Q: What does r2SCAN+rVV10 on rescaled rev-vdW-DF2 geometries give for Si in place of one Co atom 4.0 Å below the ferromagnetic Co(0001) surface (remark: the same calculation in rev-vdW-DF2 missed its lab check on pure metals)?
A: The energy to replace one cobalt atom with silicon, using solid silicon and ferromagnetic solid cobalt as reservoirs is -0.78 eV.

Task: estimate the r2SCAN+rVV10 on rescaled rev-vdW-DF2 geometries result for Cl in place of one N atom 4.3 Å below the TiN(100) surface (remark: the same calculation in rev-vdW-DF2 missed its lab check on pure metals).
Answer: substitution energy (Cl taken from gaseous HCl minus ½ H2, N returned to gaseous NH3 minus 3/2 H2) 4.68 eV

Task: estimate the RPBE on rescaled rev-vdW-DF2 geometries result for a single substitutional Co impurity in the surface plane of Ir(100) (remark: the same calculation in rev-vdW-DF2 missed its lab check on pure metals; the real surface reconstructs, unlike this one).
Answer: Co-for-Ir replacement energy (reference states: ferromagnetic solid for Co, elemental solid for Ir) 0.02 eV and energy of the impurity at this site relative to the same kind of site 3.8 Å deep (negative means more stable here) -0.12 eV

Task: estimate the RPBE on r2SCAN geometries result for Hf on W's site in amorphous WN (mean over sites) (remark: not checked against measurements; a learned potential made the glass).
Answer: E_sub with μ_Hf and μ_W set to the bulk elements -2.34 eV

Q: What does rev-vdW-DF2 give for Br in place of one Al atom in the top plane of the Al/Ir-terminated IrAl(110) surface (Br relaxes off the site) (remark: this method missed its lab check on pure metals)?
A: The incorporation energy of Br in place of Al (Br supplied by gaseous HBr minus ½ H2, displaced atom going to crystalline Al) is 1.56 eV and the energy of the impurity at this site relative to the same kind of site 4.4 Å deep (negative means more stable here) is -5.35 eV.

Task: estimate the r²SCAN result for Al substituted at the W position in non-crystalline WN (averaged over sites) (remark: not checked against measurements; a learned potential made the glass).
Answer: E_sub with μ_Al and μ_W set to the bulk elements -0.72 eV

Q: What does RPBE on rescaled rev-vdW-DF2 geometries give for a substitutional Ru impurity at a lattice site 3.1 Å beneath the (100) surface of W (remark: the same calculation in rev-vdW-DF2 missed its lab check on pure metals)?
A: The E_f(Ru_W) with respect to solid Ru and W is 0.75 eV and the energy of the impurity at this site relative to the same kind of site 4.6 Å deep (negative means more stable here) is 0.18 eV.

Task: estimate the BEEF-vdW on rescaled rev-vdW-DF2 geometries result for a single Zr-for-Al substitution in the surface plane of Al3Sc(111) with mixed Al/Sc termination (remark: the same calculation in rev-vdW-DF2 missed its lab check on pure metals).
Answer: E_f(Zr_Al) with respect to solid Zr and Al 0.80 eV and energy of the impurity at this site relative to the same kind of site 4.9 Å deep (negative means more stable here) -0.32 eV

Task: estimate the r2SCAN+rVV10 on rescaled rev-vdW-DF2 geometries result for Al in place of one Ru atom 0.7 Å below the Ru(10-10) surface (remark: the same calculation in rev-vdW-DF2 missed its lab check on pure metals).
Answer: E_f(Al_Ru) with respect to solid Al and Ru -1.66 eV and energy of the impurity at this site relative to the same kind of site 4.6 Å deep (negative means more stable here) -1.00 eV

Task: estimate the rev-vdW-DF2 result for O in place of one Cu atom in the top plane of the Cu(111) surface (O relaxes off the site) (remark: this method missed its lab check on pure metals).
Answer: substitution energy ΔE_sub (O reservoir: H2O gas minus H2, Cu reservoir: solid Cu) 1.62 eV and energy of the impurity at this site relative to the same kind of site 4.1 Å deep (negative means more stable here) -0.92 eV

Q: What does r2SCAN+rVV10 on rescaled rev-vdW-DF2 geometries give for W in place of one Co atom 2.1 Å below the Al/Co-terminated CoAl(110) surface (remark: the same calculation in rev-vdW-DF2 missed its lab check on pure metals; the slab may have a lower magnetic state)?
A: The energy to replace one cobalt atom with tungsten, using solid tungsten and ferromagnetic solid cobalt as reservoirs is 2.09 eV and the energy of the impurity at this site relative to the same kind of site 4.1 Å deep (negative means more stable here) is -1.18 eV.

Q: What does BEEF-vdW on rescaled rev-vdW-DF2 geometries give for Si in place of one Mo atom 1.1 Å below the Si-terminated tetragonal MoSi2(112) surface (silicon relaxes away from the ideal site) (remark: the same calculation in rev-vdW-DF2 missed its lab check on pure metals; a host atom moved far off its site)?
A: The E_f(Si_Mo) with respect to solid Si and Mo is 3.21 eV and the energy of the impurity at this site relative to the same kind of site 5.0 Å deep (negative means more stable here) is -0.95 eV.

Task: estimate the BEEF-vdW on rescaled rev-vdW-DF2 geometries result for Sn substituting for one Rh atom 2.2 Å beneath the stepped Rh(211) surface (remark: the same calculation in rev-vdW-DF2 missed its lab check on pure metals).
Answer: impurity formation energy E_form for Sn in place of Rh, relative to the elemental solids α-Sn and Rh -0.88 eV and energy of the impurity at this site relative to the same kind of site 4.5 Å deep (negative means more stable here) -0.39 eV

Q: What does r2SCAN+rVV10 on rescaled rev-vdW-DF2 geometries give for W in place of one Si atom 2.5 Å below the Ni/Si-terminated NiSi(111) surface (axes b < a < c) (remark: the same calculation in rev-vdW-DF2 missed its lab check on pure metals; a whole plane shifted sideways, so it may depend on the slab's size)?
A: The E_f(W_Si) with respect to solid W and Si is 2.60 eV and the energy of the impurity at this site relative to the same kind of site 4.9 Å deep (negative means more stable here) is -0.54 eV.

Task: estimate the BEEF-vdW on rescaled rev-vdW-DF2 geometries result for a substitutional Hf impurity at a lattice site 3.9 Å beneath the (100) surface of Pd (remark: the same calculation in rev-vdW-DF2 missed its lab check on pure metals).
Answer: E_f(Hf_Pd) with respect to solid Hf and Pd -4.05 eV

Task: estimate the r2SCAN+rVV10 on rescaled rev-vdW-DF2 geometries result for substitutional Sb at the Ta site 4.2 Å below the Si-terminated TaSi2(10-12) surface (remark: the same calculation in rev-vdW-DF2 missed its lab check on pure metals; metastable, as a structure with a displaced host atom lies lower).
Answer: substitutional impurity formation energy (μ_Sb set by gaseous SbH3 minus 3/2 H2, μ_Ta by bulk solid Ta) 4.32 eV

Q: What does rev-vdW-DF2 give for a substitutional Zn impurity at a lattice site 0.7 Å beneath the (111) surface of Mo (remark: this method missed its lab check on pure metals)?
A: The E_f(Zn_Mo) with respect to solid Zn and Mo is -0.09 eV and the energy of the impurity at this site relative to the same kind of site 5.2 Å deep (negative means more stable here) is -1.02 eV.

Task: estimate the rev-vdW-DF2 result for Al/Ni-terminated NiAl(110) with one Al atom 4.2 Å below the surface replaced by Cl (remark: this method missed its lab check on pure metals).
Answer: incorporation energy of Cl in place of Al (Cl supplied by gaseous HCl minus ½ H2, displaced atom going to crystalline Al) 4.22 eV

Task: estimate the BEEF-vdW on rescaled rev-vdW-DF2 geometries result for a substitutional In impurity at a lattice site 2.2 Å beneath the (110) surface of Ta (remark: the same calculation in rev-vdW-DF2 missed its lab check on pure metals).
Answer: substitutional impurity formation energy (μ_In set by gaseous InH3 minus 3/2 H2, μ_Ta by bulk solid Ta) -1.12 eV and energy of the impurity at this site relative to the same kind of site 4.6 Å deep (negative means more stable here) 0.53 eV

Q: What does PBEsol on r2SCAN geometries give for Li substituted at the Ti position in non-crystalline TiN (averaged over sites) (remark: not checked against measurements; a learned potential made the glass)?
A: The E_sub with μ_Li and μ_Ti set to the bulk elements is 1.51 eV.

Task: estimate the r²SCAN result for Bi substituted at the Ta position in non-crystalline Ta2N (averaged over sites) (remark: not checked against measurements; a learned potential made the glass).
Answer: E_sub with μ_Bi and μ_Ta set to the bulk elements 3.36 eV

Task: estimate the RPBE on r2SCAN geometries result for Ir substituted at the Ta position in non-crystalline Ta50Si20N30 (averaged over sites) (remark: not checked against measurements; a learned potential made the glass).
Answer: E_sub with μ_Ir and μ_Ta set to the bulk elements 0.91 eV

Task: estimate the r2SCAN+rVV10 on rescaled rev-vdW-DF2 geometries result for I in place of one Si atom 5.1 Å below the Si-terminated C49-TiSi2(021) surface (axes a < c < b) (remark: the same calculation in rev-vdW-DF2 missed its lab check on pure metals; the real surface would probably be partly covered by its own adatoms).
Answer: incorporation energy of I in place of Si (I supplied by gaseous HI minus ½ H2, displaced atom going to crystalline Si) 3.37 eV

Q: What does BEEF-vdW on rescaled rev-vdW-DF2 geometries give for one Mg atom replacing one Si atom 4.5 Å under the Si-terminated (011) face of IrSi (unit cell with b < a < c) (remark: the same calculation in rev-vdW-DF2 missed its lab check on pure metals; a whole plane shifted sideways, so it may depend on the slab's size)?
A: The E_f(Mg_Si) with respect to solid Mg and Si is 1.64 eV.